DFT-PBEsol run on In₂Al₃As₂Sb₃ (Imm2, #44), with the lattice vectors of In₂Ga₃As₂Sb₃ finished: calculated smallest direct gap = 0.544 eV
r2SCAN+SOC run on BeCu₂SnTe₄ (I4̄, #82) (remark: doubtful: the gap is so narrow that the bands may be crossed or inverted) finished: calculated smallest direct gap = 0.280 eV
DFT-HSE06 run on MgSe (P4₂/mnm, #136), +2.25% [001]/[110] shear strain finished: calculated smallest direct gap = 3.635 eV; vs lab value: unstrained MgSe (zinc blende, F-43m): band gap 4.05 eV (300 K)
HISS+SOC run on MoZrSnSe₆ (R3, #146) (remark: doubtful: the gap is so narrow that the bands may be crossed or inverted) finished: calculated smallest direct gap = 0.137 eV
SCAN0 run on MgZnPbSnS4 (P2/m) finished: calculated smallest direct gap = 1.552 eV
DFT-HSE06 run on YIn₄GaN₆ (C2/m, #12) finished: calculated smallest direct gap = 1.126 eV
DFT-HSE06 run on KNaCdS₂ (P2/c, #13), with the lattice vectors of KAgCdS₂ finished: calculated smallest direct gap = 2.576 eV
DFT-HSE06 run on YWN₃ (R3c, #161), uniaxial strain ε = -3% along [112̄0] finished: calculated smallest direct gap = 2.464 eV